hexagonal WRu3(0001) (space group #194) by r2SCAN -> surface energy 2.6 J/m²
monoclinic BaTbAgS3(100) (space group #12) by r2SCAN -> surface energy 0.5 J/m²
tetragonal Pb4Sn11WTe16(021) (space group #139) by r2SCAN+rVV10 -> surface energy 0.4 J/m²
B20 RhSn(110) by r2SCAN -> surface energy 1.1 J/m²
monoclinic Y6GaTe3Se2(10-1) (space group #12) by r2SCAN+rVV10 -> surface energy 0.7 J/m²
hexagonal La5Pb3(11-22) (space group #193) by r2SCAN -> surface energy 0.8 J/m²
orthorhombic NaSCN(211) (space group #62) by r2SCAN+rVV10 -> surface energy 0.3 J/m²
cubic RbPaO3(100) (space group #221) by r2SCAN+rVV10 (remark: may be polar) -> surface energy 1.5 J/m²
GeAs4Te7 (space group P-3m1), (10-12) surface by r2SCAN+rVV10 -> surface energy 0.4 J/m²
trigonal Mn2Ru3Al4(10-12) (space group #164) by r2SCAN -> surface energy 2.0 J/m²
α-Ti(20-21) (space group #194) by r2SCAN+rVV10 -> surface energy 2.4 J/m²; vs experiment: Ti (P63/mmc): mean surface energy = 1.7 J/m²
Ca2Pd6Sb (space group R-3m), (10-11) surface by r2SCAN -> surface energy 1.1 J/m²
trigonal Ag2In3(11-20) (space group #164) by r2SCAN -> surface energy 0.5 J/m²
Cu3TaTe4 (space group P-43m), (311) surface by r2SCAN+rVV10 (remark: may be polar) -> surface energy 0.7 J/m²
Y5Te4Se (space group I4/m), (100) surface by r2SCAN+rVV10 -> surface energy 0.8 J/m²
orthorhombic ThPd(001) (space group #62) by r2SCAN -> surface energy 1.2 J/m²
cubic TiNi27Si26(210) (space group #221), without spin polarization by r2SCAN (remark: perhaps lowered by a distortion) -> surface energy 0.8 J/m²
hexagonal Zr3Nb2Ge3(10-11) (space group #193) by r2SCAN -> surface energy 2.1 J/m²
spinel CdCr2O4(311) by r2SCAN -> surface energy 1.7 J/m²
TlNbOI4 (space group C2), (20-1) surface by r2SCAN+rVV10 -> surface energy 0.2 J/m²
double perovskite Ca2AlTaO6(010) by r2SCAN -> surface energy 1.6 J/m²
Sc5Ge3 (space group P63/mcm), (0001) surface by r2SCAN -> surface energy 1.4 J/m²
Sc3AsTe3 (space group I4132), (411) surface by r2SCAN -> surface energy 0.6 J/m²
triclinic Sr8P5F(1-11) (space group #1) by r2SCAN+rVV10 (remark: may be polar) -> surface energy 0.8 J/m²